First-principles data

crystal  symmetry  theory  remark  ΔE_mix vs. I41/amd SnO₂ and I41/amd TiO₂ [meV atom⁻¹]
titanium tin oxide TiSnO₄  I4̄m2  AM05  doubtful: it includes the strain energy of another functional's geometry  37.14